When the ligand detachment step from AlH₂(hfac)* to AlH₂* + hfac* at the Cu(111) surface (hfac: hexafluoroacetylacetonate) is calculated with harmonic transition-state theory on rev-vdW-DF2 (remark: this method missed its lab check on barriers; a bond is so stretched that an adsorbate may be little more than its pieces; DFT didn't follow the whole path), the decadic logarithm of the forward rate coefficient in s⁻¹ at 200 °C is -5.2, the decadic logarithm of the forward rate coefficient in s⁻¹ at 300 °C is -1.9 and the decadic logarithm of the forward rate coefficient in s⁻¹ at 400 °C is 0.5. When a bromine-on-oxygen substitution (BrO) in rhombohedral AlLaO₃ (R3̄c, no. 167) is calculated with r2SCAN, the d_NN(Br–Al) at q = +1 is 2.27 Å and the displacement of Br from the lattice site in charge state +1 is 0.15 Å. When Sn on Si's site next to Zn on Si's site in diamond cubic Si (Fd-3m) (net spin 1 μB at charge -1 and 0 μB at charge -2) is calculated with r2SCAN (remark: such energies were too low in their lab check), the vertical electron photoionization energy of the defect in charge state -2 is 0.16 eV and the vertical emission energy for radiative capture of a hole by the defect in charge state -2 is 0.62 eV. We ran ωB97M-V/SMD//B3LYP-D4 with no outer waters on the aqueous species La(C₄H₅O₆)(H₂O)₇²⁺ (square antiprismatic, singlet, ligand bound by 1 carboxyl O, protonated at alcohol O ×2 and carboxyl O; ligand, in any protonation state: L-tartrate) and found that its intrinsic atomic orbital (IAO) charge of the La atom is 1.77 e, its q_IAO(L-tartrate) is -0.60 e, its IAO group charge averaged over the water ligands is 0.12 e and its q_IAO(most positive H) is 0.429 e. When a nitrogen-on-oxygen substitution next to a nitrogen-on-oxygen substitution (NO–NO) in HfO₄Zr (Pc, no. 7) (polar orthorhombic phase, Hf and Zr in alternate (001) planes, charge -1, spin 1/2, on the O site with 2 Hf and 1 Zr at a mean 2.11 Å and the O site with 2 Hf and 2 Zr at a mean 2.19 Å, about C1 symmetry, nucleus: N with 2 Zr at 2.09 to 2.20 Å and 2 Hf at 2.11 to 2.18 Å, part of the defect, 2.84 Å from the atom with the most spin) is calculated with r2SCAN on HSE06 geometries (remark: this charge is never the stable one; in a test radical the isotropic part was over 25% off the all-electron value), the ¹⁴N Fermi contact hyperfine constant is 7.98 MHz and the axial part b of the ¹⁴N hyperfine interaction (A∥ = a_iso + 2b) is 3.95 MHz. We ran HSE06 on diffusion of interstitial nickel in cubic BN (path: the lowest for long-range travel, charge 0) (remark: not checked against measurements) and found that its E_m is 1.22 eV, its migration volume ΔV_m = ∂E_m/∂P is -0.3 Å^3, its dE_m/dε for in-plane biaxial strain, (001) plane (ε > 0 in tension, min. over orientations) is 5 meV/%, its dE_m/dε for in-plane biaxial strain, (001) plane (ε > 0 in tension, max. over orientations) is 16 meV/%, its (∂E_m/∂ε)_min over orientations, uniaxial stress along [110], tension positive is -147 meV/% and its highest change in migration barrier per unit tensile strain over all orientations, uniaxial stress along [110] is 151 meV/%. When a Ga atom (bonded to 5 O at 1.88 to 2.10 Å) (the higher in coupling of 2 such) in amorphous In-Ga-Zn oxide (In:Ga:Zn = 2:1:1) (defect-free, quenched sample 8) is calculated with r2SCAN with semicore states (remark: such values missed their lab check; a learned potential made the glass), the ⁷¹Ga quadrupole coupling C_Q (eQV_zz/h) is -18.1 MHz. When an O atom (of a hydroxyl; neighbours Zn at 2.06 Å (which has 5 O), Zn at 2.08 Å (4 O), Ga at 2.09 Å (5 O); H at 0.974 Å; 0.97 Å from the defect) at interstitial H (charge -1; as a hydroxyl; nearest metals Zn at 2.5 Å, Ga at 2.6 Å, Ga at 2.6 Å, Zn at 2.7 Å and Zn at 2.9 Å) in amorphous gallium zinc oxide with an atomic Ga:Zn ratio of 1:1 is calculated with r2SCAN (remark: such values missed their lab check; a learned potential made the glass; metals trap two of the electrons), the NQCC C_Q for ¹⁷O is -5.79 MHz and the η (EFG) is 0.57. We ran DD-PBE0 on HSE06 geometries on a phosphorus-on-silicon substitution next to an yttrium-on-hafnium substitution (PSi–YHf) in hafnon (HfO₄Si) (charge +1, spin 1/2, about Cs symmetry, nucleus: Hf with 8 O at 2.05 to 2.27 Å, 2.25 Å from the atom with the most spin) (remark: the isotropic part lacks core polarization) and found that its isotropic hyperfine coupling constant of ¹⁷⁷Hf is -11.2 MHz and its ¹⁷⁷Hf anisotropic hyperfine parameter b (A∥ = a + 2b) is -0.59 MHz. We ran LDA on rock salt Al0.75Sc0.25N with Be on 2.08% of the cation sites and O on 2.08% of the anion sites (stress-free, one quasi-random Al35Sc12BeN47O cell) (remark: the same calculation in HSE06 missed its lab check) and found that its theoretical energy band gap (counting any defect levels) is 1.7 eV. We ran rev-vdW-DF2 on an ordered monolayer of the sulfonic acid C12H26O3S (R-SO3H → RSO3* + H*, R = dodecyl, H* on a surface anion) on bare tetragonal SrTiO3(001), SrO-ended (2.2 molecules per nm², 2 per cell) (remark: this kind of calculation missed its lab check; such tilts were far too large) and found that its mean polar angle of the tail axes w.r.t. the surface normal is 67.5 degrees. When a surface Hf atom (bonded to 6 O, and to Cl of the adsorbate; 4.0 Å below the adsorbate-free surface's top heavy atom) beside intact adsorbed Cl2 on F/a-HfO₂ at 6.7 F atoms nm⁻² (coverage 0.84 per nm²) is calculated with r2SCAN+rVV10 (remark: one small patch, and a learned potential made the glass; the surface is metastable, as it has a lower form), the d_min(Hf–O) is 1.99 Å, the longest Hf-O bond distance is 2.18 Å and the substrate–adsorbate bond distance d(Hf–Cl) is 3.07 Å. We ran optB88-vdW on rev-vdW-DF2 geometries on an ordered monolayer of the thiol C11H24OS (R-SH → RS* + ½ H2, R = 11-hydroxyundecyl) on bare Au(111) (3.92 molecules per nm², 2 per cell) (remark: not checked against measurements; noisy by about 0.05 eV; without the herringbone reconstruction) and found that its surface work function prior to functionalisation is 5.51 eV. We ran a collision-limit estimate on ωB97M(2)//PBE0-D3(BJ) on the gas-phase reaction GaMe2(StBu) → GaMe2 + StBu (remark: not checked against measurements) and found that its log10 of an upper bound on the high-pressure rate constant in s⁻¹ at 400 °C is -8.0. When the recoil ejection of W from the surface of (110) surface of tungsten, initially bare, with 10.6 hydrogen atoms added per square nanometer (kick along the outward normal to the W atom, which has 10 W-W and 3 W-H bonds to the surface and lies 1.06 Å below the highest atom, 0.85 nm² cell at 0 K) is calculated with r2SCAN+rVV10 on r2SCAN geometries (remark: the same calculation in r2SCAN missed its lab check on differences between elements' cohesive energies; the free atom's calculated spin isn't the real one's), the E_removal (neutral W to infinite separation, unrelaxed) is 10.67 eV. When the 11 O atoms (those within 4 Å of the defect) at interstitial H (charge -1; as H on metal; nearest metals Zn at 1.7 Å, In at 1.9 Å, In at 2.8 Å, Zn at 2.8 Å and Zn at 2.9 Å) in amorphous indium zinc oxide with an atomic In:Zn ratio of 1:5 is calculated with r2SCAN (remark: not checked against measurements; a learned potential made the glass; usually not the lowest form at this charge; without the cell's charged background, about 0.2 eV higher per unit of positive charge), the mean O 1s ΔBE (initial state, same atoms, defective minus defect-free) is -0.14 eV.